Computed values

NiAs-type ScTe [P63/mmc] (+2% uniaxial strain along [1-100], other dimensions held) was studied in HISS, where its density of states within about 0.2 eV of the Fermi level equals 0.448 states/eV per atom, its energy relative to the unstrained cell equals 3.016 meV/atom and its uniaxial stress, positive in tension equals 1.889 GPa.

WSi (tungsten silicide) [P4/nmm] (uniaxial strain ε = +2% along [100]) was studied in DFT (LDA), where its density of states within about 0.2 eV of the Fermi level equals 0.262 states/eV per atom, its mean Fermi velocity equals 4.602 10⁵ m/s, its energy relative to the unstrained cell equals 4.930 meV/atom and its uniaxial stress, positive in tension equals 5.683 GPa.